Computed values

formula	space group	theory	density of states N(E) averaged over approximately EF ± 0.2 eV [states/eV per atom]
Rb4Sb3Br3	Cm	PBEsol	0.432
SiGe2	Pnnm	PBEsol	0.339